Simulation summary

Q: What does LAK give for C2NiY (Amm2) (-2% biaxial strain parallel to (001))?
A: The calculated VBM–CBM gap is 0.00 eV.

Task: estimate the GGA-PBEsol result for aktashite (As4Cu6Hg3S12) (ε_[0001] = +3%, uniaxial).
Answer: calculated VBM–CBM gap 0.28 eV